First-principles data

Q: What does r2SCAN meta-GGA give for chalcopyrite CdSiAs2 (I-42d)?
A: The r2SCAN electron-phonon coupling constant λ at a doping of 0.05 holes per atom is 0.382, the Allen–Dynes log-average phonon frequency (0.05 holes/atom, r2SCAN) is 15.2 meV, the r2SCAN-based critical temperature for superconductivity in anisotropic theory under p-type doping of 0.05 holes per atom is 0.6 K and the superconducting T_c at 0.05 holes/atom (r2SCAN) is 0.4 K.

Task: estimate the r2SCAN meta-GGA result for CaGeTe₂ (Pm).
Answer: r2SCAN electron-phonon coupling constant λ at a doping of 0.05 holes per atom 1.042, Allen–Dynes log-average phonon frequency (0.05 holes/atom, r2SCAN) 4.4 meV, r2SCAN-based critical temperature for superconductivity in anisotropic theory under p-type doping of 0.05 holes per atom 3.9 K and superconducting T_c at 0.05 holes/atom (r2SCAN) 3.8 K

Task: estimate the r2SCAN meta-GGA result for Cu₄HfTe₄ (I4̄2m).
Answer: r2SCAN electron-phonon coupling constant λ at a doping of 0.05 holes per atom 0.251, Allen–Dynes log-average phonon frequency (0.05 holes/atom, r2SCAN) 11.1 meV, r2SCAN-based critical temperature for superconductivity in anisotropic theory under p-type doping of 0.05 holes per atom 0.0 K and superconducting T_c at 0.05 holes/atom (r2SCAN) 0.0 K

Q: What does r2SCAN meta-GGA give for Zn₄TeSe₃ (P4̄3m)?
A: The r2SCAN electron-phonon coupling constant λ at a doping of 0.05 holes per atom is 0.17, the Allen–Dynes log-average phonon frequency (0.05 holes/atom, r2SCAN) is 11.2 meV, the r2SCAN-based critical temperature for superconductivity in anisotropic theory under p-type doping of 0.05 holes per atom is 0.0 K and the superconducting T_c at 0.05 holes/atom (r2SCAN) is 0.0 K.

Q: What does r2SCAN meta-GGA give for stannite-type Cu₂CdSiTe₄?
A: The r2SCAN electron-phonon coupling constant λ at a doping of 0.05 holes per atom is 0.14, the Allen–Dynes log-average phonon frequency (0.05 holes/atom, r2SCAN) is 9.9 meV, the r2SCAN-based critical temperature for superconductivity in anisotropic theory under p-type doping of 0.05 holes per atom is 0.0 K and the superconducting T_c at 0.05 holes/atom (r2SCAN) is 0.0 K.

Task: estimate the r2SCAN meta-GGA result for CdAs₂ (I4₁22).
Answer: r2SCAN electron-phonon coupling constant λ at a doping of 0.05 holes per atom 0.287, Allen–Dynes log-average phonon frequency (0.05 holes/atom, r2SCAN) 10.3 meV, r2SCAN-based critical temperature for superconductivity in anisotropic theory under p-type doping of 0.05 holes per atom 0.0 K and superconducting T_c at 0.05 holes/atom (r2SCAN) 0.0 K

Q: What does r2SCAN meta-GGA give for rock salt PbTe?
A: The r2SCAN electron-phonon coupling constant λ at a doping of 0.05 holes per atom is 0.347, the Allen–Dynes log-average phonon frequency (0.05 holes/atom, r2SCAN) is 6.8 meV, the r2SCAN-based critical temperature for superconductivity in anisotropic theory under p-type doping of 0.05 holes per atom is 0.2 K and the superconducting T_c at 0.05 holes/atom (r2SCAN) is 0.1 K.
In experiments on PbTe (Fm-3m), the superconducting temperature is 1.6 K (Tl-doped with 0.5 at.% Na added).

Task: estimate the r2SCAN meta-GGA result for β-CuSCN (R3m).
Answer: r2SCAN electron-phonon coupling constant λ at a doping of 0.05 holes per atom 0.102, Allen–Dynes log-average phonon frequency (0.05 holes/atom, r2SCAN) 13.4 meV, r2SCAN-based critical temperature for superconductivity in anisotropic theory under p-type doping of 0.05 holes per atom 0.0 K and superconducting T_c at 0.05 holes/atom (r2SCAN) 0.0 K

Q: What does r2SCAN meta-GGA give for In₂SnSe (I4̄2d)?
A: The r2SCAN electron-phonon coupling constant λ at a doping of 0.05 holes per atom is 0.863, the Allen–Dynes log-average phonon frequency (0.05 holes/atom, r2SCAN) is 7.6 meV, the r2SCAN-based critical temperature for superconductivity in anisotropic theory under p-type doping of 0.05 holes per atom is 4.6 K and the superconducting T_c at 0.05 holes/atom (r2SCAN) is 4.4 K.

Task: estimate the r2SCAN meta-GGA result for Ag2CdSnSe3S (Cm).
Answer: r2SCAN electron-phonon coupling constant λ at a doping of 0.05 holes per atom 0.293, Allen–Dynes log-average phonon frequency (0.05 holes/atom, r2SCAN) 7.5 meV, r2SCAN-based critical temperature for superconductivity in anisotropic theory under p-type doping of 0.05 holes per atom 0.0 K and superconducting T_c at 0.05 holes/atom (r2SCAN) 0.0 K

Task: estimate the r2SCAN meta-GGA result for Ag₂HgGeTe₂Se₂ (C2).
Answer: r2SCAN electron-phonon coupling constant λ at a doping of 0.05 holes per atom 0.473, Allen–Dynes log-average phonon frequency (0.05 holes/atom, r2SCAN) 4.4 meV, r2SCAN-based critical temperature for superconductivity in anisotropic theory under p-type doping of 0.05 holes per atom 0.4 K and superconducting T_c at 0.05 holes/atom (r2SCAN) 0.4 K

Task: estimate the r2SCAN meta-GGA result for Ag2ZnSnS4 (I-42m).
Answer: r2SCAN electron-phonon coupling constant λ at a doping of 0.05 holes per atom 0.299, Allen–Dynes log-average phonon frequency (0.05 holes/atom, r2SCAN) 12.5 meV, r2SCAN-based critical temperature for superconductivity in anisotropic theory under p-type doping of 0.05 holes per atom 0.0 K and superconducting T_c at 0.05 holes/atom (r2SCAN) 0.0 K

Task: estimate the r2SCAN meta-GGA result for HgIn4As4Se (R3m).
Answer: r2SCAN electron-phonon coupling constant λ at a doping of 0.05 holes per atom 0.196, Allen–Dynes log-average phonon frequency (0.05 holes/atom, r2SCAN) 10.5 meV, r2SCAN-based critical temperature for superconductivity in anisotropic theory under p-type doping of 0.05 holes per atom 0.0 K and superconducting T_c at 0.05 holes/atom (r2SCAN) 0.0 K

Q: What does r2SCAN meta-GGA give for In₂SnTe (I4̄2d)?
A: The r2SCAN electron-phonon coupling constant λ at a doping of 0.05 holes per atom is 0.435, the Allen–Dynes log-average phonon frequency (0.05 holes/atom, r2SCAN) is 7.5 meV, the r2SCAN-based critical temperature for superconductivity in anisotropic theory under p-type doping of 0.05 holes per atom is 0.4 K and the superconducting T_c at 0.05 holes/atom (r2SCAN) is 0.4 K.

Q: What does r2SCAN meta-GGA give for CdGaSbTe (R3m)?
A: The r2SCAN electron-phonon coupling constant λ at a doping of 0.05 holes per atom is 0.253, the Allen–Dynes log-average phonon frequency (0.05 holes/atom, r2SCAN) is 10.3 meV, the r2SCAN-based critical temperature for superconductivity in anisotropic theory under p-type doping of 0.05 holes per atom is 0.0 K and the superconducting T_c at 0.05 holes/atom (r2SCAN) is 0.0 K.

Task: estimate the r2SCAN meta-GGA result for AlSiCN (P3m1).
Answer: r2SCAN electron-phonon coupling constant λ at a doping of 0.05 holes per atom 0.36, Allen–Dynes log-average phonon frequency (0.05 holes/atom, r2SCAN) 51.0 meV, r2SCAN-based critical temperature for superconductivity in anisotropic theory under p-type doping of 0.05 holes per atom 1.6 K and superconducting T_c at 0.05 holes/atom (r2SCAN) 1.0 K

Task: estimate the r2SCAN meta-GGA result for Li₂SnSe₃ (Cc).
Answer: r2SCAN electron-phonon coupling constant λ at a doping of 0.05 holes per atom 0.556, Allen–Dynes log-average phonon frequency (0.05 holes/atom, r2SCAN) 5.6 meV, r2SCAN-based critical temperature for superconductivity in anisotropic theory under p-type doping of 0.05 holes per atom 0.9 K and superconducting T_c at 0.05 holes/atom (r2SCAN) 0.8 K

Q: What does r2SCAN meta-GGA give for zinc-blende AlP (F-43m)?
A: The r2SCAN electron-phonon coupling constant λ at a doping of 0.05 holes per atom is 0.288, the Allen–Dynes log-average phonon frequency (0.05 holes/atom, r2SCAN) is 26.6 meV, the r2SCAN-based critical temperature for superconductivity in anisotropic theory under p-type doping of 0.05 holes per atom is 0.0 K and the superconducting T_c at 0.05 holes/atom (r2SCAN) is 0.0 K.

Task: estimate the r2SCAN meta-GGA result for In₈As₇P (F4̄3m).
Answer: r2SCAN electron-phonon coupling constant λ at a doping of 0.05 holes per atom 0.196, Allen–Dynes log-average phonon frequency (0.05 holes/atom, r2SCAN) 12.1 meV, r2SCAN-based critical temperature for superconductivity in anisotropic theory under p-type doping of 0.05 holes per atom 0.0 K and superconducting T_c at 0.05 holes/atom (r2SCAN) 0.0 K

Q: What does r2SCAN meta-GGA give for MgHg₄Te₅ (I4̄m2)?
A: The r2SCAN electron-phonon coupling constant λ at a doping of 0.05 holes per atom is 0.168, the Allen–Dynes log-average phonon frequency (0.05 holes/atom, r2SCAN) is 4.9 meV, the r2SCAN-based critical temperature for superconductivity in anisotropic theory under p-type doping of 0.05 holes per atom is 0.0 K and the superconducting T_c at 0.05 holes/atom (r2SCAN) is 0.0 K.

Q: What does r2SCAN meta-GGA give for Cu2HgSnTe2S2 (C2)?
A: The r2SCAN electron-phonon coupling constant λ at a doping of 0.05 holes per atom is 0.20, the Allen–Dynes log-average phonon frequency (0.05 holes/atom, r2SCAN) is 9.5 meV, the r2SCAN-based critical temperature for superconductivity in anisotropic theory under p-type doping of 0.05 holes per atom is 0.0 K and the superconducting T_c at 0.05 holes/atom (r2SCAN) is 0.0 K.